DFT results

Crystal	Case	Functional	Remark	Result
Si(111) with a full monolayer of atomic H in atop positions	ordered monolayer of the alkyne C10H18 (Si-H* + R-C≡CH → Si-CH=CHR*, R = octyl), 2-molecule cell, 3.91 molecules/nm²	optB88-vdW on rev-vdW-DF2 geometries	this kind of calculation missed its lab check; such changes were mostly too negative	coating-induced vacuum level shift without band bending -0.97 eV
β-Si3N4	Fe incorporated on the Si sublattice, defect charge -2, spin moment 4 μ_B, concentration 1·10²⁰ cm⁻³, neglecting scattering by free electrons and holes	r2SCAN + T-matrix and Boltzmann transport	this method missed its lab check on dopants that give free carriers; the defect's scattering is probably a little low; leaves out scattering by the defect's spin or reorientation; may not be converged in the phonon mesh; this method makes the pure crystal's conductivity far too high	lattice thermal conductivity perpendicular to the c axis at 300 K 53.9 W/mK; lattice thermal conductivity along the c axis at 300 K 92.2 W/mK
Ruddlesden-Popper Sr4Ti3O10	(001) film at -0.5% biaxial strain, space group Cmce, the ideal Ruddlesden-Popper cell's axes a ≤ b, single domain at 0 K and fixed strain	r2SCAN+rVV10 with PBEsol's Born charges and ε∞	this method missed its lab check	mean static dielectric constant ε_0 120; static dielectric constant perpendicular to the film 40.0; static κ along the a axis 159; static permittivity ε_b 159; c-axis static dielectric constant 40.0
free-standing wz-ZnO(10-10) (bulk space group P6_3mc, thickness of 6 cation layers)	2×1 periodicity, peroxide formed by adding 1 O to each face per 34 Å² cell	r2SCAN+rVV10	not checked against measurements	interlayer relaxation between cation layers 1 and 2 relative to the bulk (numbered from the surface, averaged over both faces) -0.7 %; interlayer relaxation between cation layers 2 and 3 relative to the bulk (numbered from the surface, averaged over both faces) -0.2 %; interlayer relaxation between cation layers 3 and 4 relative to the bulk (numbered from the surface, averaged over both faces) 0.0 %
Al(CH2CHCH2)(C2H5)2* on Al/Rh-terminated RhAl(110)	-	optB88-vdW//rev-vdW-DF2	the same calculation in rev-vdW-DF2 missed its lab check on binding energies	harmonic ΔG_ads at 200 °C, 10 Pa -0.71 eV; harmonic ΔG_ads at 300 °C, 10 Pa -0.39 eV; harmonic ΔG_ads at 400 °C, 10 Pa -0.08 eV
Sb in place of one Si atom in the top plane of the Si-terminated MnP-type RhSi(011) surface	axes chosen so that b < a < c	rev-vdW-DF2	this method missed its lab check on pure metals	E_form(Sb_Si) with respect to SbH3(g) − 3/2 H2(g) and solid Si -1.66 eV; ΔE_seg (this site minus the equivalent site at 4.2 Å depth) -1.54 eV
hydroxylated monoclinic HfO2(-111) surface (2.3 terminal OH/nm², 2.3 bridging OH/nm²)	surface Hf atom (bonded to 6 O, and to Cl of the adsorbate; 1.6 Å below the adsorbate-free surface's top heavy atom; one of 3 alike) beside reacted Si2Cl6 (split into Cl5Si2 (on Hf and O) and Cl (on Hf)), adsorption density 0.76 nm⁻²	PBEsol ΔSCF on r2SCAN+rVV10 geometries	its lab check passed, but had no case like this; other products may be lower; less sure for a transition metal in a compound	ΔBE(Hf 4f7/2) vs. the substrate peak 0.16 eV
Hf0.5Zr0.5O2 (polar orthorhombic Pca2₁) doped with Mg on 3.12% of the cation sublattice and charge-balanced by vacancies on 1.56% of O sites	(001) film, -2% biaxial strain, one Zr16Hf15MgO63 SQS	r2SCAN+rVV10	-	ECN of Mg 5.6; average length of bonds to Mg 2.093 Å; ECN of Hf 6.7; average length of bonds to Hf 2.112 Å; ECN of Zr 6.7; average length of bonds to Zr 2.127 Å
Cu interstitial in a-Si2N2O	defect charge -1, energetically preferred site of each cell, arithmetic mean over cells	r2SCAN meta-GGA	this method missed its lab check; a learned potential made the glass; the guest binds to a flaw of the glass in some cells	nearest-neighbour distance from Cu 1.88 Å
aqueous-phase conversion of [Cu(C2H4NO2)(H2O)4]⁺ to [Cu(C2H4NO2)(OH)(H2O)2] with release of H2O and H⁺	ligand, in any protonation state: glycinate	ωB97M-V/SMD//B3LYP-D4 with 12 explicit outer waters	this method missed its lab check; the method's mean absolute error on like measurements is 1.6 log units	pKa value at 25 °C 6.2; ΔG° of reaction at 25 °C 35.4 kJ/mol
Ru(0001) surface with a 1/4 ML p(2×2) oxygen adlayer in hcp hollow sites	surface Ru atom (bonded to 9 Ru, and to O of the adsorbate; 1.2 Å below the adsorbate-free surface's top heavy atom; one of 2 alike) beside intact adsorbed Hf(OMe)4, adsorption density 0.99 nm⁻²	PBEsol ΔSCF on r2SCAN+rVV10 geometries	its lab check passed, but had no case like this	binding energy E_b of the ruthenium 3d5/2 level with respect to the Fermi energy after calibration to one experimental line 279.82 eV; ΔBE(Ru 3d5/2) vs. the substrate peak -0.18 eV
cubic In2O3	H interstitial complexed with interstitial O, charge 0, spin 1/2, about C1 symmetry, nucleus: In with 6 O at 2.13 to 2.21 Å, 2.13 Å from the atom with the most spin	DD-PBE0 on HSE06 geometries	this charge is never the stable one; the isotropic part lacks core polarization	¹¹⁵In isotropic hyperfine constant -129 MHz; axial hyperfine parameter b for indium-115 (with A∥ = a + 2b) 1.45 MHz